Simulation summary

Crystal  Symmetry  System  Functional  Remark  Result
amorphous 4:2:3 indium-gallium-zinc oxide  -  O atom (neighbours Zn at 2.09 Å (which has 3 O), In at 2.12 Å (5 O), In at 2.15 Å (6 O), In at 2.20 Å (6 O); 2.58 Å from the defect) at an O vacancy holding one H (charge +1; as H on metal; the missing O was bonded to 1 In, 1 Ga and 2 Zn; nearest metals Zn at 1.8 Å, Zn at 2.1 Å, In at 2.5 Å, Ga at 2.9 Å and Zn at 3.4 Å)  HSE06 on r2SCAN geometries  such values missed their lab check; a learned potential made the glass  nuclear quadrupole coupling constant C_Q of ¹⁷O 2.16 MHz; EFG asymmetry parameter η 0.57
SiHOC(CF3)(CHC(CF3)(O))(a) → SiOC(CF3)(CHC(CF3)(O))(a) + H(a) on ruthenium(0001)  -  -  r2SCAN+rVV10//rev-vdW-DF2  the same calculation in rev-vdW-DF2 missed its lab check  forward activation barrier from the adsorbed reactant 0.04 eV
Al  Fm-3m, #225  pair of substitutional titanium (replacing aluminum) and interstitial hydrogen atoms, supercell, N_sites = 108  r2SCAN  -  Ti–H distance in the lowest-energy configuration found 1.79 Å
the reaction RhCl(CO)* → Rh(CO)* + Cl* on Rh(211)  -  -  harmonic transition-state theory on optB88-vdW//rev-vdW-DF2  the same calculation in rev-vdW-DF2 missed its lab check on barriers  log10(k_f/s⁻¹) at 200 °C 11.6; log10(k_f/s⁻¹) at 300 °C 11.9; log10(k_f/s⁻¹) at 400 °C 12.1; log10 of the reverse reaction rate per site in s⁻¹ at unit coverages and 300 °C 10.3